Computed values

[HSE12] BeZnTe2 (beryllium zinc telluride) (Pna2_1), (0 1 0) face, 4.1 Å film: computed minimum direct band gap = 3.806 eV
[HISS+SOC] ordered Cd0.5Zn0.5Se0.75Te0.25 (R3m): computed minimum direct band gap = 1.355 eV